[r2SCAN] SnNi8Mg3 (R3m): interband ε2 (0.5 eV) = 115, interband ε2 (0.75 eV) = 51, interband ε2 (1 eV) = 41, interband ε2 (1.25 eV) = 28, interband ε2 (1.5 eV) = 25, interband ε2 (2 eV) = 16
[r2SCAN] RhP3 (Im-3): absorption of a small sphere in water (400 to 700 nm) = 3.4 μm²/μm³, absorption of a small sphere in water (700 to 1350 nm) = 0.38 μm²/μm³
[r2SCAN] TaCa3As3O (Pnma): electron density of states mass = 1.8 m_e, effective density of conduction states at 300 K = 6.2e+19 per cm³, distance to the next conduction band = 0.00 eV, hole mass = 1.8 m_e, hole density of states mass = 2.6 m_e, effective density of valence states at 300 K = 1.1e+20 per cm³
[r2SCAN] CsCo2S2 (I4/mmm): quadrupole coupling size (Co) = 9.13 MHz, highest NQR line (Co) = 1.96 MHz, field gradient Vzz (S) = -1.59 ×10²¹ V/m², field gradient's asymmetry (S) = 0.00, quadrupole coupling size (S) = 2.68 MHz, highest NQR line (S) = 1.34 MHz
[r2SCAN+rVV10] Ga2InBr8 (C2/m): mean electron effective mass = 4.20 electron masses
[r2SCAN+rVV10] CuCs2Cl5 (I4mm): formation energy = -1.52 eV per atom
[r2SCAN+rVV10] K2HfSeS2 (Cmcm): mean Bader basin volume (K) = 22.5 Å³, mean Bader basin volume (Hf) = 13.9 Å³, mean Bader basin volume (Se) = 47.2 Å³, mean Bader basin volume (S) = 33.2 Å³
[r2SCAN] Co10Mn4CrSi5 (R-3m): volume = 10.9 Å³ per atom